First-principles data

Sn4Pb2S3Te3 [P3m1] by PBEsol0 (remark: doubtful) → theoretical Eg (direct) 0.803 eV